Compound, System, Method, Remark, Result
CH3CC(O)CHC/Ru(0001), -, RPBE//rev-vdW-DF2, the same calculation in rev-vdW-DF2 missed its lab check, "formation energy E_f with respect to gaseous CH4, H2O and H2 6.66 eV"
substitutional F on the O site in amorphous In-Ga-O (In:Ga = 2:1), "at an O site originally bonded to Ga at 1.87 Å, Ga at 1.92 Å, In at 2.24 Å, Fermi level at the conduction band minimum, against ½F2 and ½O2", DD-PBE0, a learned potential made the glass; not checked against measurements; one site in one model; may include the glass's own relaxation, "E_form, charge state +1 -1.13 eV"
oxygen vacancy near the a-La2O3/a-HfO2 interface, "3.5 Å into the amorphous La2O3 from interface 2, at a site bonded to 4 La, Fermi level at the VBM of amorphous La2O3, against O2 molecules", HISS, one site in one model; not checked against measurements, E_form(q = +1) 2.14 eV
MoI2 adsorbed on Mo(110), -, r²SCAN+rVV10//rev-vdW-DF2, "the same calculation in rev-vdW-DF2 missed its lab check; a bond is so stretched that an adsorbate may be little more than its pieces; some starts fell apart, so it may be short-lived", "formation energy (reference species: Mo(s), HI(g), H2(g)) -4.34 eV"
SiH2I* on Si-terminated TaSi2(10-12), -, r²SCAN+rVV10//rev-vdW-DF2, the same calculation in rev-vdW-DF2 missed its lab check, "formation energy E_f with respect to gaseous SiH4, HI and H2 -1.87 eV"
Pt(CH3)2 adsorbed on Si-terminated PtSi(011) (axes b < a < c), -, rev-vdW-DF2, "this method missed its lab check; a pose with a barely broken bond is lower; some starts fell apart, so it may be short-lived", "formation energy (reference species: Pt(s), CH4(g), H2(g)) 0.75 eV"
adsorbed B2 on Si-terminated tetragonal MoSi2(112), -, rev-vdW-DF2, this method missed its lab check, formation energy w.r.t. BH3(g) + H2(g) -1.08 eV
CHCHCHC/Rh(111), -, r²SCAN+rVV10//rev-vdW-DF2, the same calculation in rev-vdW-DF2 missed its lab check; the slab's lower magnetic state isn't used, formation energy w.r.t. CH4(g) + H2(g) 4.01 eV
IrF on H-precovered Ir(211) (5.5 H/nm²), 1.09 nm² cell, rev-vdW-DF2, this method missed its lab check on clean surfaces, "formation energy (reference species: Ir(s), HF(g), H2(g)) 0.35 eV; adsorption energy penalty vs. the clean surface (positive = weaker binding) 0.59 eV"
interstitial O in amorphous In-Ga-Zn oxide (In:Ga:Zn = 4:2:3), "at a site where it rests at charge 0 as a peroxide ion, with O bonded to In at 2.11 Å, In at 2.29 Å, and O bonded to In at 2.17 Å, In at 2.21 Å, Fermi level at the conduction band minimum, against ½O2", r²SCAN, "a learned potential made the glass; not checked against measurements, and a related check on crystals missed; one site in one model", "E_form, charge state 0 0.80 eV; E_form, charge state -2 0.07 eV"
substitutional F on the O site in amorphous In-Zn-O (In:Zn = 1:1), "at an O site originally bonded to Zn at 1.95 Å, In at 2.07 Å, Zn at 2.08 Å, In at 2.14 Å, Fermi level at the conduction band minimum, against ½F2 and ½O2", r²SCAN, "a learned potential made the glass; not checked against measurements; one site in one model; in a larger cell the conduction band may take its electrons; the ion has left its site, so it's more like an interstitial near a neutral vacancy", "E_form, charge state -1 1.77 eV"
Ni(acac) adsorbed on Al/Ni-terminated NiAl(110) precovered with 6.4 O per nm², "0.94 nm² cell, acac: acetylacetonate", optB88-vdW//rev-vdW-DF2, the same calculation in rev-vdW-DF2 missed its lab check on clean surfaces; the surface itself rearranges; the search may have missed a lower arrangement of the layer, "formation energy relative to Ni(s), CH4(g), H2O(g) and H2(g) 3.91 eV; adsorption energy penalty vs. the clean surface (positive = weaker binding) -0.50 eV"